Calculated properties

r²SCAN predicts that AuAsOS (P2_1) has a highest polar longitudinal optical phonon frequency of 818 cm-1.
r²SCAN predicts that RhP3 (Im-3) has a 1D u_rms(Rh) at 298 K of 0.050 Å and a 1D u_rms(P) at 298 K of 0.060 Å.
r²SCAN gives Sc3InN2 (P6_3/mmc) an electron-phonon interaction constant λ_el-ph of 0.28, a partial λ of the lowest three phonon branches relative to λ_tot of 30 %, a T_c of 0.00 K, a superconducting Tc from anisotropic theory of 0.11 K, an electronic specific heat coefficient γ including electron-phonon enhancement of 6.3 mJ/(K² mol of formula units) and a sum of the spin-up and spin-down DOS at the Fermi energy of 0.35 per eV per atom.
HSE06 + spin-orbit coupling gives electrons in ScIn(BO3)2 (R-3) a largest ratio of power factor to scattering time at 300 K with a thermopower of at least 100 μV/K in magnitude of 3.2 ×10¹⁰ W/(m K² s) and a largest ratio of power factor to scattering time at 600 K with a thermopower of at least 100 μV/K in magnitude of 12 ×10¹⁰ W/(m K² s).
r²SCAN+U gives Y3MnO6 (Cmc2_1) an rms vibrational amplitude of Y in the a direction at 298 K of 0.071 Å, an rms displacement of Y along the b axis at 298 K of 0.066 Å, an rms vibrational amplitude of yttrium in the c direction at 298 K of 0.066 Å, an rms vibrational amplitude of Mn in the a direction at 298 K of 0.092 Å, an rms displacement of Mn along the b axis at 298 K of 0.065 Å and an rms vibrational amplitude of manganese in the c direction at 298 K of 0.058 Å.
r²SCAN gives Zr5C3As2 (R-3m) an electrical resistivity along the a axis at 300 K of 25 μΩ-cm and a resistivity parallel to c at 300 K of 150 μΩ-cm.
r²SCAN+rVV10 gives In2PaBr6 (P2_1/c) a 1D u_rms(In) at 298 K of 0.244 Å, a 1D u_rms(Pa) at 298 K of 0.170 Å and a 1D u_rms(Br) at 298 K of 0.208 Å.
r²SCAN+rVV10 gives Ba2SrS3 (P-3m1) (600 K) a lattice thermal conductivity of 2.4 W/(m K), a κ_L (isotopically pure) of 2.4 W/(m K), a κ_ph with boundary scattering for 100 nm grains of 1.7 W/(m K), a phonon thermal diffusivity D_ph of 1.8 mm²/s, a volumetric heat capacity at constant volume of 1.33 MJ/(m³ K) and a heat-capacity-weighted phonon–phonon linewidth in per cent of frequency of 4.5.
r²SCAN + spin-orbit coupling predicts that Ag5(PO4)Te (P4/nmm) (remark: The undoped crystal's own electrons and holes change the coefficient by 10 μV/K or more up to 10¹⁹ per cm³ at 900 K, and the second set's often at heavier doping and lower temperature too. Those values hang on the gap, and on giving electrons and holes the same relaxation time. r2SCAN usually makes a gap too narrow. HSE06 gives these bands a gap of 1.37 eV) has a σ_aa/τ at zero doping and T = 600 K of 0.0058 ×10¹⁸ per Ω m s, a σ_aa/τ at zero doping and T = 900 K of 0.11 ×10¹⁸ per Ω m s, an undoped electrical conductivity over relaxation time along the c axis at 600 K of 0.0047 ×10¹⁸ per Ω m s and an undoped electrical conductivity over relaxation time along the c axis at 900 K of 0.088 ×10¹⁸ per Ω m s.
HSE06 + spin-orbit coupling predicts that Cu3TaTe2Se2 (Cmm2) has a σ_aa/τ at zero doping and T = 900 K of 0.00016 ×10¹⁸ per Ω m s, a σ_bb/τ at zero doping and T = 900 K of 0.00013 ×10¹⁸ per Ω m s and an undoped electrical conductivity over relaxation time along the c axis at 900 K of 0.00012 ×10¹⁸ per Ω m s.
r²SCAN predicts that Zr5Ni4Al (P4/m) has a 1D u_rms(Zr) at 298 K of 0.082 Å, a 1D u_rms(Ni) at 298 K of 0.096 Å and a 1D u_rms(Al) at 298 K of 0.088 Å.
r²SCAN predicts that CaMg2 (P6_3/mmc) has a T_c (μ* = 0.10) of 0.00 K and a T_c (μ* = 0.16) of 0.00 K.
HSE06 + spin-orbit coupling gives positive charge carriers (holes) in Y2Hf2O5Se2 (I4/mmm) a maximum S²σ/τ at 300 K of 4.3 ×10¹⁰ W/(m K² s), a maximum S²σ/τ at 600 K of 7.7 ×10¹⁰ W/(m K² s) and a maximum S²σ/τ at 900 K of 11 ×10¹⁰ W/(m K² s).
r²SCAN gives Sr2PdAuAs2 (P-6m2) a Drude plasma energy of 3.6 eV, a Fermi-surface rms of the electron group velocity of 0.79 ×10⁶ m/s, a sum of the spin-up and spin-down DOS at the Fermi energy of 0.19 per eV per atom, an electron-phonon interaction constant λ_el-ph of 0.24, a transport electron-phonon coupling constant of 0.22 and a phonon energy at which the cumulative transport electron-phonon coupling reaches half its total of 12 meV.
r²SCAN + spin-orbit coupling predicts that ordered HgTe0.8S0.2 (R3m) (remark: The undoped crystal's own electrons and holes change the coefficient by 10 μV/K or more up to 10¹⁹ per cm³ at 300 K, up to 10²⁰ at 600 K and up to 10²⁰ at 900 K, and the second set's often at heavier doping and lower temperature too. Those values, of which some even have their sign reversed, hang on the gap, and on giving electrons and holes the same relaxation time. r2SCAN usually makes a gap too narrow. HSE06 gives these bands no gap) has a σ_aa/τ at zero doping and T = 300 K of 0.85 ×10¹⁸ per Ω m s, a σ_aa/τ at zero doping and T = 600 K of 2.6 ×10¹⁸ per Ω m s and a σ_aa/τ at zero doping and T = 900 K of 4.9 ×10¹⁸ per Ω m s.
r²SCAN+U gives Ca3Mn2O7 (Cmc21) (at 600 K) a phonon thermal conductivity along the a axis of 2.6 W/(m K), a lattice thermal conductivity κ_l in the b direction of 2.8 W/(m K) and a κ_lat (c axis) of 3.0 W/(m K).
r²SCAN+U predicts that Ba3TiNb2O9 (P-3m1) has a phonon free energy at 50 K of 56 meV/atom, a phonon free energy at 100 K of 54 meV/atom, a phonon free energy at 200 K of 44 meV/atom, a phonon free energy at 298 K of 25 meV/atom, a phonon free energy at 600 K of -70 meV/atom and a phonon free energy at 1000 K of -253 meV/atom.
r²SCAN predicts that Tb2OSeF2 (P6_3/m) (300 K) has a κ_L along a in a single 100 nm grain of 1.4 W/(m K), a b-axis κ_ph within one 100 nm crystallite of 1.4 W/(m K) and a lattice contribution to the thermal conductivity along c within one grain of size 100 nm of 4.8 W/(m K).
r²SCAN gives HfRuTe (F-43m) (300 K) a median heat-carrier MFP of 48 nm, a median speed of heat-carrying phonons of 2.4 km s⁻¹ and a thermal-conductivity-weighted median phonon lifetime of 17 ps.
r²SCAN + spin-orbit coupling gives CdP2 (Pna21) an equilibrium electron-hole pair density of the undoped crystal at 900 K of 9.2e+15 per cm³.
r²SCAN gives zircon-type EuCrO4 (600 K) a phonon frequency below which 50% of the heat is carried for a grain size of 100 nm of 55 cm-1 and a phonon frequency below which 90% of the heat is carried for a grain size of 100 nm of 139 cm-1.
r²SCAN+rVV10 gives Ca2CuO2Br2 (I4/mmm) (300 K) a median heat-carrier MFP of 9.1 nm, a median speed of heat-carrying phonons of 2.6 km s⁻¹ and a thermal-conductivity-weighted median phonon lifetime of 3.4 ps.
r²SCAN gives Na2PtC2 (P-3m1) (600 K) a κ_L along a in a single 100 nm grain of 0.81 W/(m K), a b-axis κ_ph within one 100 nm crystallite of 0.81 W/(m K) and a lattice contribution to the thermal conductivity along c within one grain of size 100 nm of 9.0 W/(m K).
r²SCAN+U gives V2O3 (Iba2) a total magnetic moment per atom of 0.00 μ_B/atom.